Task: estimate the r2SCAN+rVV10 on r2SCAN geometries result for an extra Ge atom in organosilicate glass (SiCOH), CH2 bridge fraction 25% (E_F = E_g/2 above the VBM) (remark: not checked against measurements; the glass is a bond-switching model; no lower charge was tried).
Answer: most stable charge state 0.00 e

Task: estimate the r2SCAN+rVV10 on r2SCAN geometries result for an additional molybdenum atom in the amorphous La2Si2O7 matrix (E_F = E_g/2 above the VBM) (remark: not checked against measurements; a learned potential made the glass; a higher charge may be more stable).
Answer: most stable charge state 4 e

Q: What does r2SCAN+rVV10 on r2SCAN geometries give for an additional cobalt atom in the amorphous La2O3 matrix (E_F = E_g/2 above the VBM) (remark: not checked against measurements; a learned potential made the glass)?
A: The most stable charge state is 1 e.

Q: What does HSE06 on r2SCAN geometries give for Sb_P at the In core of the 90° Shockley partial dislocation in InP (F-43m, no. 216) (Burgers vector 1/6⟨112⟩, line along ⟨110⟩, glide plane (111), core structure: glide set, with the double-period reconstruction, one defect per 16.7 Å of line) (remark: not checked against measurements)?
A: The most stable charge state (at the core, Fermi level 64% of the way up the gap) is 2 e and the most stable charge state (in the bulk, Fermi level 64% of the way up the gap) is 0.00 e.

Task: estimate the HSE06 on r2SCAN geometries result for zinc interstitial at the Al-core 30-degree Shockley partial in AlSb (F-43m, no. 216) (Burgers vector 1/6⟨112⟩, line along ⟨110⟩, glide plane (111), core structure: glide set, with its core atoms paired along the line, one defect per 17.5 Å of line) (remark: not checked against measurements).
Answer: most stable charge state (at the core, Fermi level at mid-gap) 0.00 e, most stable charge state (in the bulk, Fermi level at mid-gap) 0.00 e, transition level above the bulk valence band (+2/0, at the core) 0.81 eV, transition level above the bulk valence band (+2/+1, in the bulk) 0.38 eV and transition level above the bulk valence band (+1/0, in the bulk) 0.61 eV

Task: estimate the HSE06 on r2SCAN geometries result for interstitial Li at the C-core 90° Lomer dislocation in SiC (F-43m, no. 216) (Burgers vector 1/2⟨110⟩, line along ⟨110⟩, glide plane (001), core structure: 5/7 ring, one defect per 12.3 Å of line) (remark: not checked against measurements; the crystal between the cell's cores is strongly sheared).
Answer: most stable charge state (at the core, Fermi level at mid-gap) 1 e and most stable charge state (in the bulk, Fermi level at mid-gap) 1 e

Q: What does HSE06 on r2SCAN geometries give for Cd on Ga's site at the Sb core of the 30° Shockley partial in GaSb (F-43m) (Burgers vector 1/6⟨112⟩, line along ⟨110⟩, glide plane (111), core structure: glide set, with its core atoms paired along the line, one defect per 17.3 Å of line) (remark: not checked against measurements; an electronic state is unsure)?
A: The most stable charge state (at the core, Fermi level at mid-gap) is -1 e and the most stable charge state (in the bulk, Fermi level at mid-gap) is -1 e.

Q: What does r²SCAN give for an extra Ag atom in amorphous Si3N4 (Fermi level at mid-gap) (remark: not checked against measurements; a learned potential made the glass; the guest binds to a flaw of the glass in some cells)?
A: The most stable charge state is 1 e.